- CuNiCoFeO4 (P2/c, no. 13): r2SCAN+U volume per atom 10 Å³ per atom
- Sc2Ge (I4/mmm, no. 139): DFT-r2SCAN volume per atom 21 Å³ per atom
- Ca2PtGeP4 (P2/m, no. 10): DFT-r2SCAN volume per atom 23 Å³ per atom
- CdMn2UO6 (R3): r2SCAN+U volume per atom 13 Å³ per atom